Calculated properties

harmonic transition-state theory on r2SCAN+rVV10//rev-vdW-DF2 gives the reaction cyclo[BBB]* → BBB* on Mo(110) (remark: the same calculation in rev-vdW-DF2 missed its lab check on barriers) a log10 of the forward rate constant in s⁻¹ (200 °C) of 11.9, a log10 of the forward rate constant in s⁻¹ (300 °C) of 12.1, a log10 of the forward rate constant in s⁻¹ (400 °C) of 12.2 and a log10 of the backward rate constant in s⁻¹ (300 °C) of 3.6.
transition-state theory on RPBE predicts that a lone Ag adatom at a square-microfaceted A step on Co(0001) (remark: the same calculation in r2SCAN+rVV10 missed its lab check on barriers; the prefactor is assumed, and may be tenfold off) has a rate per path of descending the step by exchange (25 °C) of 0.22 s⁻¹, a rate per path of descending the step by exchange (100 °C) of 75 s⁻¹, a rate per path of descending the step by exchange (250 °C) of 57000 s⁻¹ and a rate per path of descending the step by exchange (400 °C) of 2.2e+06 s⁻¹.
r2SCAN+rVV10 gives a slab model of the orthorhombic Pca21 ZrO2 (001) surface (free-standing, 2 cation layers) (2 H2O added per 27 Å² cell on each of the two surfaces, polar c axis, (+) and (−) faces those of the as-cut slab) (remark: not checked against measurements; the film left that phase as it relaxed, and what it became depends on the search) a spacing between cation layers 1 and 2 (counted from the polarization's positive face) of 2.701 Å.
PBEsol on r2SCAN+rVV10 geometries gives a shorted capacitor of polar (Pca21) ZrO2 (001) between IrAl(110) electrodes (8 cation planes thick, CsCl-type IrAl strained to fit the film, abrupt single-domain model, polarization counted from cubic fluorite) (remark: the same calculation in HSE06 missed its lab check; sensitive to the k-mesh) an electron barrier (interface that the polarization points away from) of 1.65 eV, an electron barrier (interface that the polarization points toward) of 1.76 eV, a hole barrier (interface that the polarization points away from) of 2.21 eV and a hole barrier (interface that the polarization points toward) of 2.09 eV.
r2SCAN meta-GGA predicts that Al(i) diffusion in TiB2 (P6/mmm) (remark: not checked against measurements; may not be converged with the cell's size) has a solution energy at the highest saddle (against bulk Al) of 12.01 eV.
r2SCAN meta-GGA predicts that F on N's site in a stack of monoclinic HfO2(010) between TiN(001) electrodes with 3.7 more O per nm² (in the electrode's outer plane at interface 1, at a site bonded to 5 Ti, 9.4×10¹³ per cm²) (remark: one site in one model; not checked against measurements) has a formation energy at the electrode's Fermi level (against F2 molecules and N2 molecules) of -2.02 eV.
r2SCAN+SOC + Boltzmann transport with a constant mean free path predicts that 1T-HfTe2 (structure optimized with r2SCAN) (remark: not checked against measurements; without dispersion, so weakly bound layers or chains may lie too far apart; it has a gap, or nearly one, in some functional, so may be no metal; the lattice has imaginary phonons at 295 K in one or more functionals) has a transverse orbital magnetoresistance Δρ/ρ (averaged over three axes, with field times mean free path at 100 T nm) of 2.4 %, a transverse orbital magnetoresistance Δρ/ρ (averaged over three axes, with field times mean free path at 1000 T nm) of 110 %, a longitudinal orbital magnetoresistance Δρ/ρ (averaged over three axes, with field times mean free path at 100 T nm) of 0.75 % and a longitudinal orbital magnetoresistance Δρ/ρ (averaged over three axes, with field times mean free path at 1000 T nm) of 16 %.
r2SCAN-D4//ωB97X-D3(BJ) gives the gas-phase dissociative electron attachment e⁻ + SiH3(CF3) → SiH2(CF3) + H⁻ (remark: not checked against measurements) a thermochemical threshold energy at 0 K of 3.08 eV.
harmonic transition-state theory on optB88-vdW//rev-vdW-DF2 gives scission of surface-bound RuO(CH2CHCHCH2) into surface-bound RuO and CH2CHCHCH2 on Ru(0001) (remark: the same calculation in rev-vdW-DF2 missed its lab check on barriers) a log10 of the forward rate constant in s⁻¹ (200 °C) of 5.9, a log10 of the forward rate constant in s⁻¹ (300 °C) of 7.2, a log10 of the forward rate constant in s⁻¹ (400 °C) of 8.1 and a log10 of the backward rate constant in s⁻¹ (300 °C, per site at unit coverages) of 7.8.
LDA on r2SCAN+rVV10 geometries predicts that a slab model of the orthorhombic Pca21 HfO2 (111) surface (free-standing, 5 cation layers) (polar axis along c, under +1.5% biaxial strain, clean surfaces) (remark: not checked against measurements; includes the effect of the field from its faces' net charge) has an excess energy per surface area (mean of both faces, relative to the equally strained crystal) of 1.685 J/m² and an energy relative to the bulk monoclinic (P21/c) phase without strain of 571.0 meV per cation.
r2SCAN meta-GGA predicts that Al,Si-codoped t-ZrO2 (P42/nmc) with 12.5% Al and 6.25% Si on the cation sublattice and 3.12% of O sites vacant for charge compensation (fully relaxed, single Zr26Al4Si2O62 SQS) (remark: not checked against measurements) has a shortest edge of the pseudocubic cell of 5.018 Å, a middle edge of the pseudocubic cell of 5.032 Å and a longest edge of the pseudocubic cell of 5.199 Å.
binary-encounter-Bethe (BEB) theory on Hartree-Fock orbitals with an ωB97M-V threshold predicts that gaseous SnHI3 (name: hydridotriiodotin) (remark: not checked against measurements) has a total electron-impact ionization cross section at 10 eV of 0.0774 Å², a total electron-impact ionization cross section at 12 eV of 1.75 Å², a total electron-impact ionization cross section at 15 eV of 5.59 Å², a total electron-impact ionization cross section at 20 eV of 10.7 Å², a total electron-impact ionization cross section at 30 eV of 16.3 Å² and a total electron-impact ionization cross section at 50 eV of 19.2 Å².